First-principles data

When SrBaS$_2$ [R$\bar{3}$m, No. 166] (T = 600 K) is calculated with r²SCAN+rVV10, the Λ$_{median}$ of heat-carrying phonons is 20 nm, the median velocity of the phonons responsible for heat conduction is 2.2 km s⁻¹ and the median relaxation time of heat-carrying phonons is 9.1 ps.

When Ca2BrClF2 [P4mm] (at 300 K) is calculated with r²SCAN+rVV10, the Λ$_{median}$ of heat-carrying phonons is 8.4 nm, the median velocity of the phonons responsible for heat conduction is 2.6 km s⁻¹ and the median relaxation time of heat-carrying phonons is 3.4 ps.

We ran r²SCAN on Na3Li3In2F12 [Ia-3d] (at 300 K) and found that its Λ$_{median}$ of heat-carrying phonons is 6.6 nm, its median velocity of the phonons responsible for heat conduction is 2.1 km s⁻¹ and its median relaxation time of heat-carrying phonons is 3.5 ps.

When cobalt niobate (CoNb$_2$O$_6$) [Pbcn, No. 60] (T = 300 K) is calculated with r²SCAN+U, the Λ$_{median}$ of heat-carrying phonons is 34 nm, the median velocity of the phonons responsible for heat conduction is 3.2 km s⁻¹ and the median relaxation time of heat-carrying phonons is 8.3 ps.

When BaAu2SiSe4 [I222] (at 300 K) is calculated with r²SCAN+rVV10, the Λ$_{median}$ of heat-carrying phonons is 10 nm, the median velocity of the phonons responsible for heat conduction is 1.1 km s⁻¹ and the median relaxation time of heat-carrying phonons is 9.2 ps.

We ran r²SCAN on SnZn$_2$S$_4$ [I$\bar{4}$2m, No. 121] (T = 600 K) and found that its Λ$_{median}$ of heat-carrying phonons is 66 nm, its median velocity of the phonons responsible for heat conduction is 2.4 km s⁻¹ and its median relaxation time of heat-carrying phonons is 26 ps.

When LaHfNbO6 [P-31c] (at 300 K) is calculated with r²SCAN, the Λ$_{median}$ of heat-carrying phonons is 14 nm, the median velocity of the phonons responsible for heat conduction is 2.4 km s⁻¹ and the median relaxation time of heat-carrying phonons is 5.5 ps.

We ran r²SCAN on Mg$_5$BaSi$_3$ [Cmcm, No. 63] (T = 300 K) and found that its Λ$_{median}$ of heat-carrying phonons is 9.3 nm, its median velocity of the phonons responsible for heat conduction is 2.5 km s⁻¹ and its median relaxation time of heat-carrying phonons is 5.5 ps.